DFT results

Crystal	Space group	System	Theory	Remark	Result	experimental value
Sc2Co2MnCuGe4	C222	-	SCAN	-	total magnetic moment per atom 0.6 μB per atom	-
ZnSe	P42/mnm	-	PBEsol	-	frequency of the lowest Γ-point optical mode (negative values denote imaginary frequencies) 19.45 cm⁻¹; average high-frequency dielectric constant 6.909; static refractive index n(0) averaged over directions 2.628; refractive index difference n_e − n_o 0.008	ZnSe (F-43m): refractive index = 2.4 (at 2500 nm); ZnSe (cubic, F-43m): electronic permittivity = 5.9
trigonal GeSi₄C₅	#156	-	AK13	-	m_h* (harmonic average over directions) 0.597 m0	-
monoclinic Zr₂CoNi	#11	-0.5% isotropic strain within the (001) plane	optB88-vdW	-	average DOS within approximately ±0.2 eV of the Fermi level 0.848 states/eV per atom	-
GaAlS2Se	Cm	-	PBEsol	-	calculated electronic band gap 1.8 eV	-
orthorhombic CaLa₂CuAl₃Ge₂	#38	-	PBEsol	-	average DOS within approximately ±0.2 eV of the Fermi level 0.451 states/eV per atom; Voigt–Reuss–Hill shear modulus 43.67 GPa; Young's modulus (Voigt–Reuss–Hill average) 108.8 GPa; polycrystalline Poisson's ratio ν (Hill average) 0.246; aggregate compressional wave velocity V_P 4.958 km s⁻¹; transverse sound velocity v_t of the polycrystalline aggregate 2.878 km s⁻¹	-
orthorhombic Ba₈SbAs₃	#38	-	SevenNet-l3i5 (machine-learned potential)	-	E_form -0.9 eV/atom	-
rhombohedral Zn₂Mg₂SeTe₃	#160	+1% uniaxial strain parallel to [11-20]	PBEsol	-	V/N 29 Å³ per atom	-
tetragonal BaYCa₂Pt	#123	-	r2SCAN	doubtful	average DOS within approximately ±0.2 eV of the Fermi level 0.857 states/eV per atom	-
monoclinic Mg₂HgTe₃	#9	-	PET-OMAD-S (machine-learned potential)	-	Voigt–Reuss–Hill shear modulus 8.56 GPa; Young's modulus (Voigt–Reuss–Hill average) 23.87 GPa; polycrystalline Poisson's ratio ν (Hill average) 0.395; aggregate compressional wave velocity V_P 3.084 km s⁻¹; transverse sound velocity v_t of the polycrystalline aggregate 1.285 km s⁻¹; θ_D^el 133.9 K	-
tetragonal SrZrPd₂	#123	-1.5% isotropic strain within the (001) plane	PBEsol	doubtful: the k-mesh, or the interpolation on it, may be too coarse; without LO-TO splitting	ω_max(Γ) 182 cm⁻¹	-
tetragonal Sc₂AlN₃	#139	-1% isotropic strain within the (001) plane	HSE06	-	calculated minimum direct band gap 1.445 eV; ΔE vs. the undeformed cell 3.052 meV/atom; mean in-plane stress (negative in compression) -4.559 GPa	-